Simulation summary

* L12 ScPt₃ in Pm3̄m, cubic: MS2 theoretical density 16.96 g cm⁻³, DOS at the Fermi level 0.69 per eV per atom
* MnNi₁₅Cu₄(001) surface in P1̄, triclinic: RPBE RPBE ΔE_ads(*O) 0.13 eV, ΔE_ads(CO) at the RPBE level -1.53 eV, E_ads(O) − E_ads(CO) (RPBE) 1.66 eV
* alpha-GeSe in Pnma, orthorhombic, neutral Se vacancy (V_Se), Se-rich limit: r2SCAN+rVV10 energy of formation 2.46 eV
* Ag₃Zn₄F₁₂ in Im3̄, cubic: r²SCAN rigidity modulus 30 GPa, tensile modulus 81 GPa